First-principles data

HSE predicts that CsY3Cu2Te6 [C2/m] has a theoretical band gap of 1.0 eV.

r²SCAN predicts that the (001) facet of tetragonal CaPd5Ge2 [I4/mmm] has a work function of 4.9 eV.

r²SCAN gives hexagonal HoCuIn [P-62m] a rigidity modulus of 46 GPa and a Young's modulus (Y) of 116 GPa.

r2SCAN+rVV10 gives the (10-13) surface of CsMo3Cl7 [P-31c] (remark: perhaps lowered by a distortion) a surface energy of 0.2 J/m².

r²SCAN predicts that cubic ordered VW0.5Mo0.5 [F-43m] has an atomic volume of 14 Å³/atom.

r²SCAN gives the (10-11) facet of hexagonal NaSrP [P-62m] a surface energy of 0.7 J/m².

r²SCAN predicts that orthorhombic Ag2CdGeS4 [Pmn2_1] has an atomic volume of 23 Å³/atom.

r2SCAN+rVV10 gives the (11-20) facet of rhombohedral InSb3Se6 [R3m] a surface energy of 0.5 J/m².